Computed values

When a Zn atom (bonded to 4 O; 3.47 Å from the defect) at an O vacancy (charge +2; the missing O was bonded to 1 In, 1 Ga and 2 Zn; nearest metals Zn at 1.9 Å, Ga at 2.1 Å, Zn at 2.5 Å, In at 3.0 Å and Ga at 3.1 Å) in amorphous InGaZnO4 is calculated with DFT-r2SCAN (remark: not checked against measurements; a learned potential made the glass; without the cell's charged background, about 0.2 eV higher per unit of positive charge; with the core hole its sign may differ), the initial-state Zn 1s binding-energy shift (relative to its element's mean in the defect-free film) is 0.53 eV and the initial-state Zn 1s binding-energy shift (relative to the same atom without the defect) is 0.30 eV.